DFT results

## amorphous InGaZnO4 with a low mass density of 5.24 g cm⁻³, O atom (of a hydroxyl; neighbours Ga at 1.88 Å (which has 4 O), Zn at 2.17 Å (4 O); H at 0.972 Å; 0.97 Å from the defect) at interstitial H (charge +1; as a hydroxyl; nearest metals Ga at 2.4 Å, Zn at 2.7 Å, Zn at 2.9 Å, Zn at 2.9 Å and Ga at 3.1 Å)
DFT-r2SCAN results
remark: such values missed their lab check; a learned potential made the glass; the sign means little, as η is near 1
quadrupole coupling C_Q of ¹⁷O: -6.44 MHz
field-gradient asymmetry η: 0.93

## a free-standing (001) film of 6 cation layers cut from tetragonal (P42/nmc) ZrO2, indexed on a 3.6 × 3.6 × 5.2 Å cell, with 1 × (O added as a peroxide) on each face per 26 Å² cell
r²SCAN on r²SCAN+rVV10 geometries results
remark: not checked against measurements
surface energy (mean of both faces, relative to the crystal and free O2 at 0 K): 1.42 J/m2
energy relative to the bulk monoclinic (P21/c) phase and free O2 at 0 K: 461.0 meV per cation
energy of the crystal that it was cut from relative to the bulk monoclinic (P21/c) phase: 79.8 meV per cation
energy change from the bare film (per O added as a peroxide, taking up O2, negative if favorable): 0.054 eV
magnitude of the difference between its faces' vacuum levels: 0.00 eV